First-principles data

Formula; Symmetry; System; Functional; Remark; Specific surface energy [J/m²]; experiment
Pb3ZrTi2O9(110) surface; Pmm2, orthorhombic; -; r2SCAN; -; 0.90; -
α-alumina(01-12) surface; -; -; r2SCAN; -; 1.94; Al2O3 (R-3c): mean surface energy 1 J/m² (from equilibrium with liquid nickel, sessile drop)
SmCdGa(10-10) surface; P-62m, hexagonal; -; r2SCAN; -; 1.33; -
Sr3Sb2O8(10-11) surface; R-3m, rhombohedral; -; r2SCAN; -; 1.08; -
Na2HgSnTe4(021) surface; I-4, tetragonal; -; r2SCAN+rVV10; -; 0.32; -
Nb3Mo2Ru(112) surface; P4/mmm, tetragonal; -; r2SCAN; -; 2.97; -
Ti3Ni2; Pmmm; (001) surface, no spin; r2SCAN; -; 2.02; -
MgCdSi2P4(103) surface; I-4, tetragonal; -; r2SCAN+rVV10; -; 1.12; -
Sr16Ni15IrO48(011) surface; P-1, triclinic; -; r2SCAN+U; -; 1.07; -
Ti3NiZn2(21-32) surface; P-3m1, trigonal; -; r2SCAN+rVV10; -; 2.13; -
lanthanum orthoantimonate(10-1) surface; P2_1/c, monoclinic; -; r2SCAN+rVV10; -; 0.85; -
Pb2GeTe2Se2(011) surface; P2_1/m, monoclinic; -; r2SCAN+rVV10; -; 0.24; -
L12 Pt3Sn; Pm-3m; (211) surface; r2SCAN+rVV10; -; 1.95; -
CBTSe(011) surface; Ama2, orthorhombic; -; r2SCAN; may be polar; 0.41; -
Sc3ZnGa2; P-3m1; (11-20) surface; r2SCAN; -; 1.35; -
MgBe8Cd7Ge16P32; I-4; (103) surface; r2SCAN; may be polar; 0.87; -
Ag2In3(11-20) surface; P-3m1, trigonal; -; r2SCAN; -; 0.52; -
LaZn2PN4; P3121; (10-11) surface; r2SCAN; may be polar; 1.79; -
Cs2KAuGe4(110) surface; Pmmn, orthorhombic; -; r2SCAN; -; 0.21; -
Nb3N(031) surface; Pnma, orthorhombic; -; r2SCAN; -; 2.51; -
Mg16S15Cl(211) surface; I-43m, cubic; -; r2SCAN; -; 0.66; -
nickel metavanadate(111) surface; P4_2/mnm, tetragonal; -; r2SCAN+U+rVV10; perhaps lowered by a distortion; 0.77; -
LaNiAg; Pnma; (210) surface, no spin; r2SCAN; -; 0.91; -
MnBe2(11-20) surface; P6_3/mmc, hexagonal; -; r2SCAN; -; 2.83; -